Simulation summary

1. thallium rhenium sulfide Tl2Re3S6 (space group C2/c, no. 15): r2SCAN+rVV10 bulk modulus 49 GPa
2. potassium thallium bromide KTlBr4 (space group Pnna, no. 52): perturbation theory (r2SCAN) ion-clamped dielectric constant passed to AMSET 3.5
3. barium lutetium oxide Ba3Lu2O6 (space group Cmce, no. 64): DD-r2SCANH with spin-orbit coupling lowest direct band-to-band transition energy minus band gap in DD-r2SCANH 0.00 eV
4. BaHg (space group Pm-3m): anisotropic Eliashberg theory in r2SCAN Tc within anisotropic Migdal-Eliashberg theory at the r2SCAN level 0.4 K [measured: superconducting temperature 2.32 K (CsCl type)]
5. SnAs4S7 (space group P-3m1): r2SCAN with the gap of HSE06, with independent particles imaginary part of the film's refractive index at 193 nm 1.86, n_film(193 nm) 0.91
6. Sr3Co(CN)3 (space group P63/m), temperature: 300: HSE06 maximum directional lattice thermal conductivity κ_lat at T = 300 K (BTE with HSE06 force constants) 2.67 W m⁻¹ K⁻¹, mean lattice contribution to the thermal conductivity at 300 K with all elements monoisotopic (Boltzmann equation, HSE06) 1.85 W m⁻¹ K⁻¹, 4ph share of the total scattering rate of heat-carrying phonons at 300 K (HSE06 phonon BTE) 32.0 %, phonon mean-free-path at a normalised accumulated thermal conductivity of 0.5 at 300 K (Peierls–Boltzmann equation, HSE06) 16.7 nm, a-axis lattice thermal conductivity at 300 K (BTE, HSE06) 1.44 W m⁻¹ K⁻¹, lattice thermal conductivity along the b axis at 300 K from the Boltzmann transport equation with HSE06 1.44 W m⁻¹ K⁻¹
7. cubic perovskite SrZrO3: G0W0 with the Bethe-Salpeter equation (from r2SCAN) lowest zero-momentum exciton energy EX (G0W0/BSE) 5.52 eV
8. lithium manganese oxide LiMn6O12 (space group P1, no. 1): r²SCAN max. atomic moment 3.15 Bohr magnetons, saturation magnetization 0.00 T, energy gain of the FM state over the most stable alternative spin configuration -22 meV per magnetic atom